Simulation summary

| Formula | Space group | System | Method | Remark | Result |
|---|---|---|---|---|---|
| Ga3AlSb2As2 | Amm2 | 1 + 1 superlattice | PBE | doubtful: it includes the strain energy of another functional's geometry | formation enthalpy -0.24 eV atom⁻¹ |
| tetragonal RhPt | P4/mmm | (1+1) SL | TPSS | - | bulk resistivity × MFP, c direction 3.203 10⁻¹⁶ Ω m² |
| HfZr2MoN4 | Cm | - | MACE-MPA-0 (machine-learned potential) | - | V/N 11.9 Å^3/atom |
| orthorhombic Mo<sub>4</sub>NiPtAg<sub>2</sub> | Pmm2 | (1+1) SL | PBE | - | theoretical density 11.53 g/cm^3; average nearest-neighbor distance 2.705 Å; lattice parameter a 2.721 Å; lattice parameter b 4.508 Å; lattice parameter c 10.02 Å; mean separation ⟨d⟩ between platinum and its 12 closest neighbors 2.818 Å |
| MnS<sub>2</sub> | - | free-standing 2D crystal | PBE+D3(BJ) | not the ground state | work function Φ 5.68 eV |
| rhombohedral BiFeO3 | R3c | - | PBE | not the ground state | formation enthalpy -1.13 eV atom⁻¹ |
| Pb2HfZrO6 | P4mm | 1 + 1 superlattice | GW (G0W0@PBE) | - | computed band-gap energy 2.71 eV |
| orthorhombic NbMoTiVSi<sub>4</sub> | Pmm2 | (2+2) SL | PBEsol | - | mean separation ⟨d⟩ between molybdenum and its 10 closest neighbors 2.690 Å |
| Bi2Te2Se | - | sheet, two layers, turned 180°, Te over Te | rSCAN | - | ionisation energy 5.41 eV |
| Hf2GeSiS2 | P-4m2 | - | PET-OMat-S (machine-learned potential) | - | VRH shear modulus G 84.29 GPa; VRH-averaged elastic modulus E 207.5 GPa; elastic stiffness constant C<sub>11</sub> 241.4 GPa; elastic stiffness constant C<sub>12</sub> 74.04 GPa; elastic stiffness constant C<sub>13</sub> 76.44 GPa; elastic stiffness constant C<sub>33</sub> 220.5 GPa |
| hexagonal TiMoSi<sub>2</sub> | P-6m2 | - | r2SCAN | - | density of states within about 0.4 eV of the Fermi energy 0.524 states/eV per atom |
| trigonal Re<sub>2</sub>Mo<sub>2</sub>S<sub>2</sub>Se<sub>5</sub>Te | P3m1 | (2+2) SL | MS2 | - | density of states within about 0.4 eV of the Fermi energy 0.453 states/eV per atom |
| orthorhombic AgAlSeS | I2<sub>1</sub>2<sub>1</sub>2<sub>1</sub> | (1+1) SL | HSE06 | - | computed band-gap energy 2.71 eV |
| monoclinic ordered MoSe<sub>0.25</sub>Te<sub>1.75</sub> | Pm | - | GLLB-SC | - | direction-averaged hole mass m<sub>h</sub> (harmonic mean) 2.190 m₀ |
| tetragonal ordered CdTe<sub>0.5</sub>Se<sub>0.5</sub> | P4/nmm | (4+4) SL | PBE | - | V/N 26.3 Å^3/atom |
| Pd4SiGe3 | Pm | - | SCAN | - | density of states within about 0.4 eV of the Fermi energy 0.262 states/eV per atom |
| orthorhombic HfZrTi<sub>2</sub>Ge<sub>4</sub> | Pmm2 | (1+1) SL | rev-vdW-DF2 | - | V/N 17.9 Å^3/atom |
| orthorhombic Ni<sub>4</sub>SbPAs<sub>2</sub> | Pmm2 | (2+2) SL | PET-OMat-S (machine-learned potential) | - | V/N 14.8 Å^3/atom |
| InS | - | free-standing 2D crystal, bilayer, 0° twist, S at the hollow site | MACE-MPA-0+D3(BJ) (machine-learned potential) | - | binding energy per unit area between the two layers 0.312 J m-2 |
| rhombohedral Cu<sub>2</sub>TaNbO<sub>6</sub> | R32 | (2+2) SL | LDA | - | V/N 10.7 Å^3/atom |
| rhombohedral KNaTaNbO<sub>6</sub> | R3 | (1+1) SL | SevenNet-l3i5 (machine-learned potential) | - | V/N 13.1 Å^3/atom |
| VTe2 | - | sheet | LDA | doubtful: it includes the strain energy of another functional's geometry | formation enthalpy -0.24 eV atom⁻¹ |
| Co2Cu2AlIn | P3m1 | 1 + 1 superlattice | PBE | - | V/N 14.0 Å^3/atom |
| Be8Cu2MgCd | P-4m2 | 2 + 2 superlattice | SevenNet-0 (machine-learned potential) | - | V/N 10.3 Å^3/atom |
| orthorhombic Nb<sub>2</sub>MoWS<sub>2</sub>Se<sub>6</sub> | Pmm2 | (1+1) SL | r2SCAN+rVV10 | - | V/N 20.8 Å^3/atom |
| GeBi<sub>2</sub>SeTe<sub>3</sub> | - | free-standing 2D crystal, 2L, parallel, top-layer Te over bottom-layer Bi | HSE06 | doubtful: the step to a band edge, which was taken from another method's bands, may not hold here | work function Φ 4.36 eV |
| tetragonal CaAlIn | P-4m2 | (2+2) SL | PBEsol | - | V/N 23.5 Å^3/atom |
| tetragonal ordered Hf<sub>0.5</sub>Ti<sub>0.5</sub>O<sub>2</sub> | I-4m2 | (1+1) SL | PBE | - | V/N 12.9 Å^3/atom |
| hexagonal SrMnO<sub>3</sub> | P6<sub>3</sub>/mmc | - | TASK | - | magnetization M 0.60 Bohr magnetons per atom |
| NiBr<sub>2</sub> | - | free-standing 2D crystal, parallel-stacked bilayer with Br directly above non-interfacial Br | LDA | - | ionisation energy 6.04 eV |
| orthorhombic ordered PdGe<sub>0.5</sub>Si<sub>0.5</sub> | Pmn2<sub>1</sub> | - | PBE | - | theoretical density 8.233 g/cm^3; average nearest-neighbor distance 2.499 Å; lattice parameter a 3.449 Å; lattice parameter b 5.830 Å; lattice parameter c 6.290 Å; mean separation ⟨d⟩ between palladium and its 10 closest neighbors 2.734 Å |
| trigonal Pd<sub>3</sub>CoSeSTe<sub>2</sub> | P3m1 | (1+1) SL | PBE | - | V/N 18.9 Å^3/atom |